DFT results

DFT-r2SCAN predicts that LaAu2 (I41/amd) has a zz component of the La electric-field-gradient tensor in its principal axis system of 4.08 ×10²¹ V/m², a η_Q(La) of 0.00, an absolute value of eQV_zz/h at the lanthanum nucleus of 20.3 MHz and a highest zero-field quadrupole resonance frequency of the La nuclei of 4.36 MHz.